First-principles data

NiAs-type cobalt monoantimonide | r2SCAN | bulk modulus B 113 GPa